DFT results

Ti₅Sn₃ (space group #193), beryllium replacing tin, 1 in every 12 substituted
functional: PET-OMat-S (machine-learned potential)
substitutional energy: 1.17 eV

Ni9Ge2As (space group P4/mmm), Bi substituting for Ge, 1 in 8
functional: optB88-vdW
remark: doubtful: it includes the strain energy of another functional's geometry
substitutional energy: 2.02 eV

ZrGe₂N₄ (space group #160), gallium replacing germanium (3-fold site), 1 in every 8 substituted
functional: r2SCAN
substitutional energy: 0.46 eV

Y₄AlS₃ (space group #65), oxygen replacing sulfur (site 2 of 2), 1 in every 12 substituted
functional: SevenNet-l3i5 (machine-learned potential)
substitutional energy: -0.97 eV

C15 TiCo₂ (space group #227), platinum replacing cobalt, 1 in every 16 substituted
functional: SOGGA
substitutional energy: -0.32 eV

InRhF₆ (space group #148), nickel replacing rhodium, 1 in every 4 substituted
functional: MS2
remark: doubtful: it includes the strain energy of another functional's geometry
substitutional energy: 0.03 eV

CaPt4Ag (space group F-43m), Cd substituting for Ag, 1 in 8
functional: PBEsol
substitutional energy: -0.62 eV

Au₄In₃SnSb₄ (space group #8), gallium replacing indium (next to 4 Au, 3 Sb and 3 Sn), 1 in every 9 substituted
functional: r2SCAN
substitutional energy: 0.23 eV

FeSi-type RuSi, zinc replacing silicon, 1 in every 16 substituted
functional: r2SCAN
substitutional energy: 1.43 eV

TaTi2C3 (space group P-3m1), N substituting for C (next to 3 Ta and 3 Ti), 1 in 12
functional: PBEsol
substitutional energy: -1.58 eV

Pb8Sn2S5Se5 (space group P-1), In substituting for Sn, 1 in 4
functional: LDA
remark: doubtful: it includes the strain energy of another functional's geometry
substitutional energy: 0.13 eV

In3Ga3As2Sb4 (space group Pmm2), B substituting for Ga (site 1 of 3), 1 in 6
functional: HSE06
substitutional energy: 1.98 eV

Hf₃Zn₃N (space group #227), sulfur replacing nitrogen, 1 in every 4 substituted
functional: PBEsol
substitutional energy: 1.54 eV

UOTe (space group #129), sulfur replacing oxygen, 1 in every 8 substituted
functional: HSE06
remark: doubtful: it includes the strain energy of another functional's geometry
substitutional energy: 4.10 eV

In₂GeSTe₂ (space group #107), oxygen replacing sulfur, 1 in every 5 substituted
functional: PBEsol
substitutional energy: -0.94 eV

Nb₂Fe (space group #140), manganese replacing iron, 1 in every 8 substituted
functional: LDA
remark: doubtful: it includes the strain energy of another functional's geometry
substitutional energy: 0.52 eV

LaHfNO₂ (space group #24), carbon replacing nitrogen, 1 in every 6 substituted
functional: HSE06
remark: doubtful: it includes the strain energy of another functional's geometry
substitutional energy: 4.52 eV

CsRbAs3 (space group Fmmm), Sr substituting for Cs, 1 in 6
functional: HSE06
remark: doubtful: it includes the strain energy of another functional's geometry
substitutional energy: 0.56 eV

HfV₈Mo₃ (space group #156), manganese replacing vanadium (site 4 of 4), 1 in every 24 substituted
functional: PBEsol
substitutional energy: -0.40 eV

In₆AlP₆As (space group #160), tin replacing indium (site 1 of 6), 1 in every 18 substituted
functional: HSE06
remark: doubtful
substitutional energy: 1.60 eV

Ba₅Co₅O₁₄ (space group #164), lanthanum replacing barium (6-fold site), 1 in every 5 substituted
functional: r²SCAN+rVV10
substitutional energy: -2.04 eV

BiInSb₂Te₆ (space group #8), bromine replacing tellurium (site 3 of 6), 1 in every 18 substituted
functional: HSE06+D3(BJ)
remark: doubtful: it includes the strain energy of another functional's geometry
substitutional energy: -0.29 eV

MgAl₂O₄ spinel (space group #227), bismuth replacing magnesium, 1 in every 8 substituted
functional: PBEsol
substitutional energy: 8.48 eV

KGa₃ (space group #22), lead replacing gallium (4-fold site), 1 in every 18 substituted
functional: r2SCAN
substitutional energy: 1.12 eV

chalcopyrite CuGaSe₂, titanium replacing gallium, 1 in every 8 substituted
functional: r²SCAN+D3(BJ)-ATM
substitutional energy: -0.69 eV

Sr₂PdAuIn₄ (space group #38), platinum replacing palladium, 1 in every 4 substituted
functional: HSE06
substitutional energy: -0.25 eV

AuCu₂GaTe₄ (space group #121), zinc replacing gallium, 1 in every 4 substituted
functional: PBEsol
substitutional energy: 0.38 eV

CaGe₂P₂ (space group #166), antimony replacing germanium, 1 in every 14 substituted
functional: MS-B86bl
remark: doubtful: it includes the strain energy of another functional's geometry
substitutional energy: 0.86 eV

CsRbMgSn (space group #38), antimony replacing tin (site 1 of 2), 1 in every 8 substituted
functional: LDA
remark: doubtful: it includes the strain energy of another functional's geometry
substitutional energy: -0.77 eV

Heusler ZrRu₂Sn, aluminum replacing tin, 1 in every 8 substituted
functional: HSE06
substitutional energy: -0.40 eV

β-MoGe₂, scandium replacing germanium, 1 in every 18 substituted
functional: PET-MAD-S 1.6 (machine-learned potential)
substitutional energy: -0.83 eV

kesterite Cu₂ZnSnS₄, silicon replacing sulfur, 1 in every 16 substituted
functional: r2SCAN
substitutional energy: 2.77 eV